Simulation summary

rhombohedral Ni1 Te1 [R3m, no. 160], Se(Te) center, sublattice concentration 1/15 | r2SCAN+SOC (remark: doubtful: it includes the strain energy of another functional's geometry) | ΔE_sub: -0.14 eV
rhombohedral Ca2 N1 [R-3m, no. 166], C(N) center, sublattice concentration 1/16 | PBEsol | ΔE_sub: 3.54 eV
hexagonal C1 Nb1 Sn1 Ti1 [P-6m2, no. 187], Pb(Sn) center (next to 6 Nb and 6 Sn), sublattice concentration 1/8 | BEEF-vdW | ΔE_sub: 0.83 eV
Zr3TiWSi3 [P-6c2], Hf substituting for Ti, 1 in 4 | PBEsol | ΔE_sub: 0.34 eV
monoclinic F11 Na1 V1 Zr2 [C2/m, no. 12], Cl(F) center (site 4 of 5), sublattice concentration 1/22 | r2SCAN+rVV10 | ΔE_sub: 2.48 eV
tetragonal ordered MgIn4.5Ga0.5 [P4/mmm, no. 123], Sn(Mg) center, sublattice concentration 1/4 | r2SCAN+rVV10 | ΔE_sub: 0.51 eV
monoclinic ordered BeHg0.5Zn1.5Te3 [Cm, no. 8], Cl(Te) center (site 6 of 6), sublattice concentration 1/18 | r2SCAN (remark: doubtful) | ΔE_sub: 0.83 eV
AgNCO [P21/m], S substituting for O, 1 in 8 | r2SCAN+rVV10 | ΔE_sub: 0.88 eV